Simulation summary

- Mg₅Si₃ (I4/mcm): DFT (PBEsol) average DOS within approximately ±0.4 eV of the Fermi level 0.334 states/eV per atom
- InCu₃Ag₂ (P3m1), neutral Cu-site vacancy (site 1 of 6), 48-atom cell: r2SCAN+D3(BJ) average DOS within approximately ±0.4 eV of the Fermi level 0.300 states/eV per atom
- Hf3Zr2N5 (I4/mmm): BEEF-vdW average DOS within approximately ±0.4 eV of the Fermi level 0.330 states/eV per atom
- A15 PdV₃, Hf substitutional on vanadium, 1 in 24: HSE06 hybrid DFT average DOS within approximately ±0.4 eV of the Fermi level 0.826 states/eV per atom
- Al₅Ti₂ (I4/mmm), neutral Al-on-Ti antisite defect, 35-atom cell: DFT (PBEsol) average DOS within approximately ±0.4 eV of the Fermi level 0.650 states/eV per atom
- TaSi₆C₇ (R3m), Ge substitutional on C (site 7 of 7), 14.3% Ge: r2SCAN+D3(BJ)+SOC average DOS within approximately ±0.4 eV of the Fermi level 0.185 states/eV per atom
- RhMg₂ (I4/mmm), neutral Mg-site vacancy, 27-atom cell: DFT-LDA average DOS within approximately ±0.4 eV of the Fermi level 0.382 states/eV per atom
- Cu₄Sr₂GeAs₃ (P4̄m2), neutral As-site vacancy (5-fold site), 30-atom cell: DFT (PBEsol) average DOS within approximately ±0.4 eV of the Fermi level 0.351 states/eV per atom
- ScY₃La₂Te₆ (P1̄), neutral La-on-Y antisite defect (site 1 of 2), 36-atom cell: r2SCAN meta-GGA average DOS within approximately ±0.4 eV of the Fermi level 0.678 states/eV per atom
- Ca3Ru4Ga4 (I-43m), neutral Ca vacancy, 33-atom cell: DFT (PBEsol) average DOS within approximately ±0.4 eV of the Fermi level 0.727 states/eV per atom
- perovskite AlTi₃C, Ge substitutional on Ti, 1 in 24: MVS average DOS within approximately ±0.4 eV of the Fermi level 0.619 states/eV per atom
- Cu₃Ba₂O₄Br₂ (Fmmm), Sb substitutional on Cu (site 1 of 2), 1 in 9: DFT (PBEsol) average DOS within approximately ±0.4 eV of the Fermi level 0.185 states/eV per atom, spin polarization P close to the Fermi level 22.51 %, cell spin magnetic moment 1.708 μB, largest local magnetic moment (spin contribution) 0.492 μB
- CuCo₃ (P6̄m2), Al substitutional on Co (site 2 of 4), 4.17% Al: DFT (PBEsol) average DOS within approximately ±0.4 eV of the Fermi level 1.012 states/eV per atom, spin polarization P close to the Fermi level -52.76 %, largest local magnetic moment (spin contribution) 1.649 μB
- Zn₃AuPd₂ (P4/mmm): HSE06 hybrid DFT average DOS within approximately ±0.4 eV of the Fermi level 0.253 states/eV per atom
- W₃NbSe₇Te (P3m1), I substitutional on Se (site 4 of 7), 1 in 21: TM average DOS within approximately ±0.4 eV of the Fermi level 0.216 states/eV per atom
- Sn₂Ni₂Cu₃Ag (C2/m): DFT (PBEsol) average DOS within approximately ±0.4 eV of the Fermi level 0.366 states/eV per atom
- GaFeCr₂N (P4/mmm), neutral Ga-on-Cr antisite defect, 30-atom cell: DFT (PBEsol) (remark: doubtful) average DOS within approximately ±0.4 eV of the Fermi level 0.856 states/eV per atom, spin polarization P close to the Fermi level -11.98 %, cell spin magnetic moment 7.978 μB, largest local magnetic moment (spin contribution) 1.092 μB
- Cu₂YGd₃O₈ (Amm2): DFT (PBEsol) average DOS within approximately ±0.4 eV of the Fermi level 0.152 states/eV per atom, spin polarization P close to the Fermi level 24.11 %, largest local magnetic moment (spin contribution) 6.843 μB
- La2Au4AgGe3 (P-4m2), neutral Au vacancy (site 3 of 3), 30-atom cell: r2SCAN meta-GGA average DOS within approximately ±0.4 eV of the Fermi level 0.401 states/eV per atom
- Co₇Ir (Fm3̄m), neutral Ir-on-Co antisite defect (next to 12 Co), 32-atom cell: HSE06 hybrid DFT average DOS within approximately ±0.4 eV of the Fermi level 0.256 states/eV per atom, spin polarization P close to the Fermi level -45.05 %, largest local magnetic moment (spin contribution) 2.172 μB
- Mo₃NbS₂Se₆ (P6̄m2), Te substitutional on Se (site 3 of 3), 1 in 18: HSE06+D3(BJ) average DOS within approximately ±0.4 eV of the Fermi level 0.158 states/eV per atom
- NiY₂N₂ (I4/mmm), Co substitutional on Ni, 1 in 5: TM average DOS within approximately ±0.4 eV of the Fermi level 0.308 states/eV per atom, spin polarization P close to the Fermi level -18.09 %, cell spin magnetic moment 1.576 μB, largest local magnetic moment (spin contribution) 1.497 μB
- Zn₃AuNiRhZr₃ (P3), neutral Au-on-Zn antisite defect, 27-atom cell: r2SCAN meta-GGA average DOS within approximately ±0.4 eV of the Fermi level 0.624 states/eV per atom
- Ba2PdAu6Si (R-3m), neutral Ba vacancy, 30-atom cell: WC average DOS within approximately ±0.4 eV of the Fermi level 0.333 states/eV per atom